Calculated properties

1. aqueous-phase attack of the OH⁻ ion that cleaves the Si–N bond of Si(OH)₃-NH₂ (a cluster representing silicon nitride), extra explicit waters: 3, etchant: 1 M, mechanism: associative: LC-ωPBE-D3(BJ)/SMD//B3LYP-D4 (remark: this method missed its lab check; ωB97M-V's Si-N barriers are far below those from measured etch rates) Gibbs free energy barrier at 25 °C (largest rise from the reactants or any preceding minimum) 48.3 kJ/mol, per-bond log10 TST rate (rate in s⁻¹) for 1 M etchant at T = 25 °C 4.3
2. pristine (100) surface of TiN, reaction [C4H12NSi]* + Hf(NMe2)4 → NMe2* + [C4H12NSi]Hf(NMe2)3* (Hf(NMe2)4 = tetrakis(dimethylamido)hafnium) at a full inhibitor layer of bis(dimethylamino)dimethylsilane (bound by SiMe2(NMe2)2 → SiC4H12N* + C2H6N*; 1.1 per nm²), 1.78 nm² supercell, gas pressure 10 Pa: transition-state theory on r²SCAN+rVV10 (remark: not checked against measurements; a higher saddle may lie on the way; an unconfirmed saddle; other bonds change too; with estimated vibrations) activation energy of the reaction from the adsorbed state, from the local Arrhenius slope at 250 °C 2.52 eV, log10 of the forward prefactor in s⁻¹ at 250 °C, with the adsorbed state as the initial state 7.8, log10 of the surface reaction rate constant relative to the adsorbed state, k in s⁻¹, T = 250 °C -16.5, log10(k_−1/s⁻¹) for the reverse step at 250 °C 4.4, log10(forward TOF / s⁻¹) at 250 °C, without the back reaction -24.3